Computed values

r2SCAN meta-GGA run on Ba2PdSn3 (Fmmm) finished: theoretical bandgap energy = 0.00 eV
HSE06 hybrid DFT run on F6HgMg2 (P4_2/mnm, #136) finished: theoretical bandgap energy = 4.80 eV
r2SCAN meta-GGA run on AgGaS3Zn (Cm, #8) finished: theoretical bandgap energy = 1.25 eV
GW (G0W0 from r2SCAN) run on Ba2MgTeO6 (Fm-3m), start: r²SCAN finished: theoretical bandgap energy = 4.92 eV
r2SCANh run on AsNa2NbO6 (C2/c, #15) finished: theoretical bandgap energy = 4.78 eV
HSE06+D3 run on LiSSb (P4/nmm, #129) finished: theoretical bandgap energy = 0.00 eV
r2SCAN meta-GGA run on LiRu2Sc3 (P4/mmm, #123) finished: theoretical bandgap energy = 0.00 eV
HSE06 hybrid DFT run on Ga2GeS (I-42d, #122) finished: theoretical bandgap energy = 1.47 eV